Compound & Space group & System & Method & Remark & Result \\
\hline
monoclinic HfO$_2$ & P2$_1$/c & copper substitutional on hafnium ($\mathrm{Cu_{Hf}}$), charge +1, spin 1, about C1 symmetry, nucleus: O with 1 Cu at 1.80 Å and 2 Hf at 2.08 to 2.20 Å, 2.62 Å from the atom with the most spin & hybrid DFT (HSE06) & a lower, rearranged state exists; the ground state is unsure & isotropic ¹⁷O hyperfine coupling a -1.89 MHz; axial ¹⁷O hyperfine coupling b (A∥ = a + 2b) -3.95 MHz; quadrupole coupling eQVzz/h of ¹⁷O -8.05 MHz; field-gradient asymmetry η 0.20; net spin on the atom (in its Voronoi cell) 0.038 electrons; net s spin on the atom (in its PAW sphere) 0.001 electrons \\
quartz (SiO$_2$) & P3$_2$21 & oxygen–silicon divacancy ($\mathrm{V_{O}}$–$\mathrm{V_{Si}}$), charge -1, spin 1/2, about C1 symmetry, nucleus: O with 1 Si at 1.60 Å, 2.43 Å from the atom with the most spin & hybrid DFT (HSE06) & - & isotropic ¹⁷O hyperfine coupling a -79.2 MHz; axial ¹⁷O hyperfine coupling b (A∥ = a + 2b) -72.7 MHz; quadrupole coupling eQVzz/h of ¹⁷O -7.49 MHz; field-gradient asymmetry η 0.61; net spin on the atom (in its Voronoi cell) 0.471 electrons; net s spin on the atom (in its PAW sphere) 0.013 electrons \\
α-Al$_2$O$_3$ & R-3c & antimony substitutional on aluminum ($\mathrm{Sb_{Al}}$), charge -3, spin 1/2, about C1 symmetry, nucleus: O with 3 Al at 1.77 to 1.92 Å and 1 Sb at 2.12 Å, 2.12 Å from the atom with the most spin & r²SCAN on HSE06 geometries & this charge is never the stable one; in a test radical the isotropic part was over 25% off the all-electron value & isotropic ¹⁷O hyperfine coupling a -25.6 MHz; axial ¹⁷O hyperfine coupling b (A∥ = a + 2b) -6.81 MHz \\